Computed values

| formula | space group | case | functional | remark | formation energy E_f [eV] |
|---|---|---|---|---|---|
| Ti4MoAl3 | P4/mmm | neutral Ti vacancy, 32-atom cell, from the pure elements | PET-MAD-S 1.6 (machine-learned potential) | doubtful: it relaxed to a cell whose proportions differ from the given one's by over 8% | 2.23 |
| In5Al | Cmmm | neutral In vacancy (site 3 of 3), 36-atom cell, In-rich | DFT (r2SCAN) | doubtful: the cells may differ in a second way, such as a distortion that only some of them made, so their differences needn't come from the stated change | -0.33 |
| Y8P3S4 | C2/m | neutral Y vacancy (next to 2 P and 3 S), 30-atom cell, from the pure elements | DFT (PBEsol) | - | 3.16 |
| ZrTi2Sn2S10 | P3m1 | neutral O interstitial, 45-atom cell, from the pure elements | HSE06+D3(BJ) | doubtful: it includes the strain energy of another functional's geometry | -0.87 |